Simulation summary

| crystal | space group | theory | computed minimum direct energy gap [eV] |
|---|---|---|---|
| SnPuRbCl6 | P312 | hybrid DFT (HSE06) | 3.44 |